Simulation summary

Pd dissolved in Si₂Ta (P6₂22) (rich limits from the elemental reference phases or the onset of spontaneous vacancy formation, neglecting secondary compound phases) was studied in r2SCAN (remark: this method missed its lab check), where its equilibrium activation energy of diffusion by Si vacancies, from its most stable site (Ta-rich) equals 2.11 eV and its equilibrium activation energy of diffusion by Si vacancies, from its most stable site (Si-rich) equals 2.80 eV. Dissolved Ag in RhSi (Pnma) (rich limits set by the pure elements or spontaneous vacancies, ignoring other compounds) was studied in PBEsol on r2SCAN geometries (remark: the same calculation in r2SCAN missed its lab check), where its equilibrium activation energy of diffusion by Si vacancies, from its most stable site (Rh-rich) equals 1.95 eV and its equilibrium activation energy of diffusion by Si vacancies, from its most stable site (Si-rich) equals 6.77 eV.